## NaSr$_2$Y$_2$AsS$_4$ (C2/m), carriers: holes
HSE06 with spin-orbit coupling where it matters, at 300 K results
density of states effective mass of holes calculated with the HSE06 hybrid functional: 0.93 m_0

## Ba$_2$CuMoO$_6$ (Cmc2$_1$)
r²SCAN+U results
modulus of rigidity (G): 52 GPa
Young modulus: 134 GPa